Computed values

When the reaction C12H28NSi* + H2 → SiMe2(nOct)(NMe2) + H* at a full inhibitor layer of (dimethylamino)dimethyl(octyl)silane (bound by SiMe2(nOct)(NMe2) → SiC12H28N* + ½ H2; 1.1 per nm²) on clean TiN(100) (1.78 nm² supercell) is calculated with RPBE//r²SCAN+rVV10 (remark: r2SCAN+rVV10 missed its lab check on layers' densities and losses; crowded by its periodic images; the reference surface relaxed to a lower form), the activation energy from the adsorbed state is 0.90 eV and the transition-state energy relative to the separated reactants is 1.18 eV.

We ran rev-vdW-DF2//r²SCAN+rVV10 on the reaction Ru(tmm)(CO)3 → Ru(tmm)(CO)2* + CO* (Ru(tmm)(CO)3 = tricarbonyl(trimethylenemethane)ruthenium) at a full inhibitor layer of (tert-butyl)(dimethylamino)dimethylsilane (bound by SiMe2(tBu)(NMe2) → SiC8H20N* + ½ H2; 1.9 per nm²), less one molecule per cell, on bare Ru(0001) (1.57 nm² cell) (remark: not checked against measurements; an unconfirmed saddle) and found that its transition-state energy relative to the separated reactants is -3.17 eV and its inhibitor-induced shift in transition-state energy (inhibited minus uninhibited surface, each at its best site) is 0.17 eV.

When the reaction C9H13O3Si* + H2O → SiPh(OMe)3 + OH* at a full inhibitor layer of trimethoxy(phenyl)silane (bound by SiPh(OMe)3 → SiC9H13O3* + ½ H2; 1.3 per nm²) on clean (110) surface of tungsten (1.48 nm² supercell) is calculated with r²SCAN+rVV10 (remark: crowded by its periodic images; some of the layer's molecules broke further as it was packed), the lower limit of the transition-state imaginary frequency is 484 cm⁻¹ and the ZPE(TS) − ZPE(separated reactants) is -0.02 eV.

We ran transition-state theory on rev-vdW-DF2//r²SCAN+rVV10 on the reaction O-[C3H9Si]* + Mn(iPr-amd)2 → O-Mn(iPr-amd)* + [C3H9Si]iPr-amd (Mn(iPr-amd)2 = bis(N,N'-diisopropylacetamidinato)manganese) at a full inhibitor layer of (dimethylamino)trimethylsilane (bound by SiMe3(NMe2) + H* → SiC3H9* + C2H7N; 2.8 per nm²), less one molecule per cell, on amorphous SiO2 with 4.1 OH per nm² (1.45 nm² cell, gas at 10 Pa) (remark: not checked against measurements; a higher saddle may lie on the way; an unconfirmed saddle; crowded by its periodic images; one patch of a glass that a learned potential made; the slab has a lower form; with estimated vibrations) and found that its common logarithm of the net per-site reaction rate in s⁻¹ at 150 °C, competition from other reactions ignored is -33.6, its common logarithm of the net per-site reaction rate in s⁻¹ at 250 °C, competition from other reactions ignored is -28.3 and its common logarithm of the net per-site reaction rate in s⁻¹ at 350 °C, competition from other reactions ignored is -24.7.

We ran optB88-vdW//r²SCAN+rVV10 on the reaction MoO2Cl2 → MoO2Cl* + Cl* at a full inhibitor layer of (dimethylamino)trimethylsilane (bound by SiMe3(NMe2) → SiC3H9* + C2H6N*; 1.1 per nm²), less one molecule per cell, on Mo(110), with half a layer of O in threefold hollows (2×1) (1.82 nm² cell) (remark: not checked against measurements; an unconfirmed saddle) and found that its transition-state energy relative to the separated reactants is -1.92 eV, its activation energy from the adsorbed state is 0.43 eV and its inhibitor-induced shift in transition-state energy (inhibited minus uninhibited surface, each at its best site) is -0.19 eV.

We ran optB88-vdW//r²SCAN+rVV10 on the reaction O-H* + Hf(OtBu)4 → O-Hf(OtBu)3* + tBuOH (Hf(OtBu)4 = tetrakis(tert-butoxo)hafnium) at a full inhibitor layer of (dimethylamino)trimethylsilane (bound by SiMe3(NMe2) + H* → SiC3H9* + C2H7N; 2.5 per nm²) on OH-terminated amorphous HfO2 (6.7 OH nm⁻²) (1.19 nm² supercell) (remark: not checked against measurements; a surface atom is drawn up, over an unknown barrier; an unconfirmed saddle; crowded by its periodic images; one patch of a glass that a learned potential made; the top may be a constrained point on the way into the layer) and found that its activation energy from the adsorbed state is 1.42 eV.

When the reaction Mo(C6H6)2 → C12H11Mo* + H* (by C-H scission) on wurtzite CoO(0001) with 5.7 bridging OH per nm² (a model of cobalt's native oxide) (1.40 nm² cell, gas at 10 Pa) is calculated with transition-state theory on r²SCAN+rVV10 (remark: this method missed its lab check on sticking probabilities; a lower path may exist; with estimated vibrations), the log10 of the prefactor of the reaction from the adsorbed state in s⁻¹ at 250 °C is 12.9 and the log10(k/s⁻¹) from the adsorbed state at 250 °C is -4.3.

We ran r²SCAN+rVV10 on dicobalt hexacarbonyl tert-butylacetylene adsorbed on bare Cu(111) (1.48 nm² cell) (remark: a lower, reacted state exists; the adsorbed molecule has a nearly broken bond) and found that its E_ads of the molecule (negative = bound) is -1.61 eV.

When the reaction C11H19O2* + H2O → Hthd + OH* at a full inhibitor layer of 2,2,6,6-tetramethyl-3,5-heptanedione (enol) (bound by Hthd + NH2* → C11H19O2* + NH3; 1.7 per nm²) on NH2/NH-terminated amorphous Si3N4 (4.3 NH2/nm², 4.3 NH/nm²) (lateral cell area 1.16 nm², under 10 Pa of gas) is calculated with transition-state theory on HSE06-D3(BJ)//r²SCAN+rVV10 (remark: r2SCAN+rVV10 missed its lab check on layers' densities and losses; its edge-sharing tetrahedra may be unusually reactive; one patch of a glass that a learned potential made; the slab has a lower form), the base-10 logarithm of the reactive sticking coefficient, 250 °C is -11.3.

When H2 adsorbed on Si(100)-(2×1), with one H on each dimer atom, carrying the product of Si-H* + Ru(C6H6)(chd) → Si-Ru(C6H6)(chd·H)* (1.18 nm² supercell) is calculated with r²SCAN+rVV10, the shift in the slab cell's dipole moment caused by adsorption (positive end towards vacuum counted as positive) is -0.01 e Å, the ZPE correction to E_ads is 0.04 eV and the harmonic-limit adsorption entropy at 250 °C, 1 bar is -64 J/(mol K).

We ran transition-state theory on r²SCAN+rVV10 on the reaction O-[C4H12NSi]* + Ru(EtCp)2 → O-Ru(EtCp)* + [C4H12NSi]EtCp (Ru(EtCp)2 = bis(ethylcyclopentadienyl)ruthenium) at a full inhibitor layer of bis(dimethylamino)dimethylsilane (bound by SiMe2(NMe2)2 + H* → SiC4H12N* + C2H7N; 2.0 per nm²), less one molecule per cell, on amorphous MoO3 with 4.1 OH/nm² (model of the native oxide on Mo) (lateral cell area 1.46 nm², under 10 Pa of gas) (remark: not checked against measurements; from a constrained structure, not a true saddle; its electronic state is in doubt; one patch of a glass that a learned potential made; the adsorbed precursor is ionized, so this holds only at about one per cell; with estimated vibrations) and found that its common logarithm of the net per-site reaction rate in s⁻¹ at 150 °C, competition from other reactions ignored is -31.0, its common logarithm of the net per-site reaction rate in s⁻¹ at 250 °C, competition from other reactions ignored is -25.2 and its common logarithm of the net per-site reaction rate in s⁻¹ at 350 °C, competition from other reactions ignored is -21.3.

We ran transition-state theory on optB88-vdW//r²SCAN+rVV10 on the reaction MoCl5 → MoCl4* + Cl* at a full inhibitor layer of acetylacetone (enol) (bound by Hacac + OH* → C5H7O2* + H2O; 2.5 per nm²), less one molecule per cell, on model Ru native oxide: disordered RuO2 overlayer on Ru(0001), 3.8 OH per nm² (lateral cell area 1.57 nm², under 10 Pa of gas) (remark: not checked against measurements; a structure isn't fully relaxed; its electronic state is in doubt; one patch of a glass that a learned potential made; with estimated vibrations) and found that its log10(k_rev/s⁻¹) at 400 °C is 5.5.